Simulation summary

Formula; Space group; Functional; Hole effective mass parallel to the layers [m_e]; Valence band DOS mass [m_e]; 300 K effective density of valence-band states NV [per cm³]; Splitting between the top valence band and the next same-spin band [eV]; E_VBM − E_VBM(opposite spin) [eV]
Au3F8; P21/c; r²SCAN+rVV10; 17; 12; 1e+21; 0.00; 0.22
C4H6CuO6; P2_1/c; r²SCAN+rVV10; 11; 9.4; 7.2e+20; 0.00; 0.08
C6H6BrCuNO4; P2_1/c; r²SCAN+rVV10; 15; 5.4; 3.2e+20; 0.00; 0.20
PuSI; Pmmn; r²SCAN+rVV10; 0.50; 0.49; 8.7e+18; 0.46; 1.72
C14H14N8NiO2; P2_1/c; r²SCAN+rVV10; 2.2; 3.2; 1.5e+20; 0.00; 0.30
CoMo2Sb2O10; C2/c; r²SCAN+U; 2.8; 2.0; 7e+19; 0.00; 0.05
SrIn2UBr8; P-1; r²SCAN+U; 4.2; 4.7; 2.6e+20; 0.25; 0.01
CuPuCl6; C2/m; r²SCAN+rVV10; 1.4; 5.9; 3.6e+20; 0.34; 0.34
NiBrCl2; P-1; r²SCAN+U+rVV10; 2.1; 4.2; 2.2e+20; 0.52; 0.00
AgRe2O8; P-1; r²SCAN+rVV10; 5.2; 3.6; 1.7e+20; 0.39; 0.14
CuRe2O8; P-1; r²SCAN+rVV10; 4.0; 3.9; 1.9e+20; 0.87; 0.61
CsTiSn2Cl8; P-1; r²SCAN+U+rVV10; 5.5; 3.5; 1.6e+20; 0.68; 0.71